Simulation summary

HfTi₄C₂N₃ [R3m], +1% biaxial strain in the (0001) plane, other dimensions held by vdW-DF2 -> mean density of states in a window of roughly ±0.2 eV centred on EF 0.312 states/eV per atom
EuSnN₂ [P3m1], -0.8% biaxial strain in the (0001) plane by MACE-MPA-0 (machine-learned potential) -> cell volume per atom 17.9 Å^3/atom
copper(II) selenide (CuSe) [P4/nmm], +2.4% biaxial strain in the (001) plane by r2SCAN+D3(BJ) -> mean density of states in a window of roughly ±0.2 eV centred on EF 0.734 states/eV per atom, elastic strain energy 5.166 meV per atom, direction-averaged in-plane stress σip (positive for tension) 1.806 GPa
ScAl₃N₄ [P3m1], on the lattice of GaAl3N4 by GW (G0W0@PBE) -> calculated minimum direct energy gap 4.414 eV
InGaP₂ [Cm] by HSE06@PBE -> calculated VBM–CBM gap 1.88 eV [measured: InGaP2 (phase not stated): band gap 1.8 eV]
AsSbSeTe₂ [Imm2] by DFT-PBEsol -> mean density of states in a window of roughly ±0.2 eV centred on EF 0.576 states/eV per atom
ZnSnPAs [I212121], +1.5% uniaxial strain along [001] by DFT-PBEsol -> cell volume per atom 23.7 Å^3/atom
LiPt₂Sn [P6₃/mmc] by DFT (r2SCAN) -> cell volume per atom 17.6 Å^3/atom